{"compound": "HfTiSe4", "space_group": "Cmmm", "method": "DFT-r2SCAN", "V/N [Å3/atom]": 24.3}
{"compound": "gallium arsenide (GaAs)", "system": "uniaxial strain ε = +3% along [110]", "measured": "unstrained GaAs (zincblende, F-43m): band gap 1.43 eV", "method": "PBEsol0", "remark": "doubtful: the step to a band edge, which was taken from another method's bands, may not hold here", "computed bandgap [eV]": 1.23}